Calculated properties

Crystal, Space group, System, Theory, Remark, Magnetic moment per atom [μB per atom], experimental value
VSnTe4, P-3m1, -, r2SCAN meta-GGA, -, 0.2, -
H12CuSnN2O6, P-1, -3% (100) biaxial strain, HSE06 hybrid DFT, -, 0.0, -
LiMn2O2F3, Cmcm, -, PBE+U, -, 0.0, -
zirconium molybdenum chromium nitride (Zr3Mo2CrN6), P3m1, -, r2SCAN meta-GGA, not the ground state, 0.2, -
CrGe2Se3, Immm, -, HSE06 hybrid DFT, -, 0.7, -
BiFeO3, R3c, spins ferromagnetic, r2SCAN meta-GGA, -, 1.0, "BiFeO3 (perovskite): saturation moment per atom = 0.01 μB (in a saturating field, 5 K, weak ferromagnetism of canted antiferromagnet, epitaxial film, SQUID magnetometry)"
magnesium copper oxide (Mg7CuO8), P2/m, -, DFT-LDA, -, 0.1, -
MnFe, Pm-3m, -, MS2, -, 1.5, -
chromium bromide (Cr2Br5), C2/c, -, HSE03, -, 1.0, -
bismuth iron aluminum oxide (Bi2FeAlO6), C2/m, pressurized to 8 GPa, AM05, doubtful, 0.2, -
chalcocyanite (copper sulphate), -, -, DFT (PBEsol), -, 0.2, -
gadolinium(III) oxide (Gd2O3), P6/mmm, -, DFT (PBE), -, 2.8, -
intermetallic RuNi, Cmmm, -, WC, -, 0.0, -
titanium niobium oxide (TiNbO4), P-4m2, same cell size and shape as TiGeO4, DFT (PBE), -, 0.2, -
MnPtNi2, R-3m, -, r2SCAN meta-GGA, not the ground state, 1.3, -
molybdenum ditelluride (MoTe2), Pa-3, pressurized to 1.5 GPa, rev-vdW-DF2, -, 0.7, -